First-principles data

## CuNiCoO4 (C2/m)
r²SCAN+U results
net spin moment: 0.00 Bohr magnetons per atom

## La6IrPd3 (P21/c)
r²SCAN results
ΔEf: -0.67 eV/atom

## Ca3MgAu2 (Immm)
r²SCAN results
⟨q_Bader⟩(Ca): 1.32 e
⟨q_Bader⟩(Mg): 0.48 e
⟨q_Bader⟩(Au): -2.22 e

## Pd6AgBi2 (C2/m)
r²SCAN results
density of states at the Fermi level with spin-orbit coupling: 0.41 per eV per atom

## Hf2ZrGa4 (I4/mmm)
r²SCAN results
ε″ (interband, 3 eV): 18
ε″ (interband, 5 eV): 10

## ZrCoH3 (Cmcm)
r²SCAN results
NN Co–H separation: 1.62 Å
NN Zr–H separation: 2.14 Å

## IrSbS4 (C2/m)
r²SCAN+rVV10 results
EFG tensor eigenvalue Vzz for Sb: -11.8 ×10²¹ V/m²
η of the EFG at Sb: 0.53
magnitude of CQ(Sb): 155 MHz
highest NQR transition frequency for Sb: 44.2 MHz

## RhPt5In2 (Pbam)
r²SCAN results
small-sphere absorption in water over the 400–700 nm range: 13 μm²/μm³
small-sphere absorption in water over the 700–1350 nm range: 4.6 μm²/μm³